Calculated properties

| Compound | Case | Theory | Shortest distance from the molecule's Cl to the surface's Mo [Å] | Δz of the precursor's Ta from the undisturbed layer's top heavy atom, positive above it [Å] | Bader net charge of the adsorbate [e] |
|---|---|---|---|---|---|
| bare (110) face of molybdenum | TaCl5 adsorbed on a full inhibitor layer of (dimethylamino)trimethylsilane (bound by SiMe3(NMe2) → SiC5H14N* + ½ H2; 2.0 per nm²), 1.54 nm² supercell | r2SCAN+rVV10 | 2.57 | 0.1 | -0.86 |